CdSiSbAs (I2_12_12_1); PBEsol; bulk modulus 58 GPa